Formula; Space group; Functional; Minimum nearest-neighbour distance for Sm [Å]
S2 Sm1; P2_1/c; rVV10; 2.844